Computed values

Compound  Space group  Method  Calculated largest energy gap near the Fermi level [eV]  Calculated ε(lowest unoccupied) − ε(highest occupied) [eV]  observed
C40 chromium disilicide  P6222  CAM-B3LYP  4.122  4.122  band gap = 0.36 eV (single crystal, indirect, optical)
chalcopyrite MgSiP2  I-42d  DD-r²SCANH  2.224  2.224  band gap = 2.03 eV (chalcopyrite, 298 K, pseudodirect, E perpendicular to c, photoconductivity)